Calculated properties

isolated slab with 5 metal-atom layers built from bulk ferroelectric Pca21 HfO2 in the (111) orientation, bulk polarization along c, 1×2 supercell, F⁻ bound to the positive termination and F in place of O on the negative one, 1 of each per 90 Å² cell by r2SCAN+rVV10 (remark: not checked against measurements; the k-mesh can miss a band edge) → electron affinity χ of the positively poled surface, referenced to the bulk conduction band minimum 2.24 eV, χ (bulk CBM, P⁻ surface) 2.95 eV
Si–O bond cleavage in Si(OH)3-OGa(OH)2(H2O) (gallium silicate cluster model) by HF2⁻ in aqueous solution, 3 extra explicit H2O, [etchant] = 1 M, associative pathway by r2SCAN-D4/SMD//B3LYP-D4 (remark: this method missed its lab check; includes the metal's uptake of water; the metal may hold too few waters; forms with a further bridge, which can be much lower, were left out) → Gibbs free energy of the reactant complex relative to the separated reactants at 25 °C -30.7 kJ/mol, ΔG(INT1, adduct) at 25 °C relative to separated reactants 13.7 kJ/mol, Gibbs free energy of TS2 (2 H transfers) relative to the separated reactants at 25 °C 11.2 kJ/mol, G_rel of intermediate 2 (adduct, 25 °C, reference: reactants at infinite separation) -7.6 kJ/mol, relative Gibbs energy of TS3 (Si-O scission, 25 °C, separated reactants = 0) 2.3 kJ/mol, Gibbs free energy of the product complex relative to the separated reactants at 25 °C -32.1 kJ/mol
Mo(110) (clean surface), C atom (in CH3OS; bonded to 3 H and S) of reacted MeSO3H (split into CH3OS (on Mo), O (on Mo) and OH (on Mo)), coverage 0.89 × 10¹⁴ cm⁻² by RPBE ΔSCF on r2SCAN+rVV10 geometries (remark: its lab check passed, but had no case like this; other products may be lower) → C 1s binding energy (referenced to the Fermi level, calibrated to one measured line) 284.99 eV
an extra Mg atom in organosilicate glass (SiCOH) with one methyl group to three Si, charge +1, Fermi level at mid-gap, mean over cells' lowest sites by DD-PBE0 on r2SCAN geometries (remark: not checked against measurements; the glass is a bond-switching model) → insertion energy relative to an isolated Mg atom -1.14 eV
tungsten carbide (space group #187), Si_W, chemical-potential range limited by precipitation of the pure elements or by vacancies forming spontaneously, without other compounds as competing phases by optB86b-vdW on r2SCAN geometries (remark: not checked against measurements) → dissolution energy of Si from bulk Si (W-rich) 4.34 eV, dissolution energy of Si from bulk Si (C-rich) 3.85 eV
elementary step Ni(NO)* + * → Ni* + NO* on NiSi(111) (Ni/Si termination) by optB88-vdW//rev-vdW-DF2 (remark: this method puts whole depositions too far uphill) → reaction energy at infinite separation of the adsorbed species -0.80 eV
H/Si(100)-(2×1) at one H per dimer atom, reaction Si-H* + Ru(C6H6)(chd) → Si-Ru(C6H6)(chd·H)* (Ru(C6H6)(chd) = (benzene)(1,3-cyclohexadiene)ruthenium), in-plane cell area 1.18 nm² by HSE06-D3(BJ)//r2SCAN+rVV10 (remark: r2SCAN+rVV10 missed its lab check on barriers; a lower path may exist) → activation energy from the adsorbed state 1.34 eV, TS energy relative to separated reactants 0.63 eV
amorphous InGaZnO4 network, reaction In-O + H2O → In-OH + H-O of one molecule with one In-O bond, at one 2.09 Å bond picked as typical, with the attacked In bonded to 5 O, and the leaving O to 1 Ga, 1 Zn and 1 In at angles of 102° and 137° to the bond by r2SCAN+rVV10 (remark: a learned potential made the glass; the attacked bond doesn't fully break) → calculated HOMO–LUMO gap of the transition-state cell at Γ 1.43 eV